Simulation summary

Crystal & Symmetry & System & Theory & Remark & Result \\
\hline
Mg6Rh2Pt & P-3m1 & Ni substituting for Rh, 1 in 8 & MS-PBEl & - & DOS near E$_{F}$ (about ±0.4 eV) 0.340 states/eV per atom \\
hexagonal CScSnZr & #186 & (11$\bar{2}$0) surface plane, 5.0 Å slab & DFT (r2SCAN) & - & theoretical band gap E$_{g}$ 0.00 eV \\
trigonal Al$_{6}$La$_{2}$Pd & #164 & (10$\bar{1}$0) surface plane, 5.2 Å slab & PET-OMAD-S (machine-learned potential) & - & surface energy γ 0.89 J/m² \\
tetragonal NbRh$_{8}$ & #139 & (100) surface plane, 8.1 Å slab & HISS & - & DOS near E$_{F}$ (about ±0.2 eV) 0.830 states/eV per atom \\
rock-salt NpSe & - & (110) surface plane, 10.1 Å slab & DFT-LDA & - & DOS near E$_{F}$ (about ±0.2 eV) 4.323 states/eV per atom; spin polarization around the Fermi energy 87.26 %; largest local magnetic moment (spin contribution) 3.810 μ_B \\
tetragonal FeIr$_{2}$Zn & #123 & Ni$_{Ir}$, 1 in every 16 substituted & DFT (PBEsol) & - & DOS near E$_{F}$ (about ±0.4 eV) 0.889 states/eV per atom; cell spin magnetic moment 0.000 μ_B; largest local magnetic moment (spin contribution) 2.240 μ_B \\
tetragonal Al$_{2}$CuNiRu & #107 & - & hybrid DFT (HSE06) & - & DOS near E$_{F}$ (about ±0.2 eV) 0.285 states/eV per atom \\
rhombohedral I$_{6}$Li$_{2}$Te & #148 & nanosheet, 1 monolayer & PBEsol+D3(BJ) & doubtful & hole effective mass (harmonic mean over directions) 4.221 m₀ \\
Mn2AuC & P63/mmc & neutral Au vacancy, 32-atom cell & DFT (r2SCAN) & - & DOS near E$_{F}$ (about ±0.4 eV) 0.393 states/eV per atom; spin polarization around the Fermi energy -45.61 %; cell spin magnetic moment 45.65 μ_B; largest local magnetic moment (spin contribution) 2.947 μ_B \\
tetragonal Cd$_{3}$LaMgSr$_{3}$ & #139 & - & vdW-DF-cx & doubtful: it includes the strain energy of another functional's geometry & energy relative to the composition-weighted average of Sr$_{3}$Mg$_{4}$La and Sr$_{3}$Cd$_{4}$La in their P4/mmm forms 2.777 meV/atom \\
tetragonal Ir$_{5}$Rh$_{3}$ & #123 & Ag$_{Rh}$ (site 2 of 2), Ag doping level: 16.7% & MN15-L & - & DOS near E$_{F}$ (about ±0.4 eV) 1.087 states/eV per atom \\
tetragonal NbTi & #123 & (110) surface plane, 7.2 Å slab & DFT (r2SCAN) & - & DOS near E$_{F}$ (about ±0.2 eV) 1.630 states/eV per atom \\